Calculated properties

compound & case & theory & Ru–I distance [Å] & central atom–ligand distance d(Ru–C) [Å] & angle between two Ru–C bonds [deg] & ∠C–Ru–I [deg] \\
\hline
gaseous RuI(CO)2⁺ & singlet, cation of: dicarbonyliodoruthenium & ωB97X-D3(BJ) & 2.468 & 1.853 & 89 & 95 \\